Simulation summary

Crystal  System  Functional  Remark  ²H NMR quadrupolar coupling parameter C_Q [MHz]  ηQ
amorphous form of InGaZnO4  H atom (of a hydroxyl; nearest O at 0.979 and 1.89 Å; its O has Zn at 2.02 Å (which has 5 O), Zn at 2.08 Å (4 O), In at 2.39 Å (6 O)) at interstitial H (charge +1; as a hydroxyl; nearest metals Zn at 2.4 Å, Zn at 2.5 Å, Zn at 2.5 Å, In at 2.7 Å and Ga at 2.9 Å)  HSE06 on r²SCAN geometries  such values missed their lab check, which had only other elements; a learned potential made the glass  0.252  0.04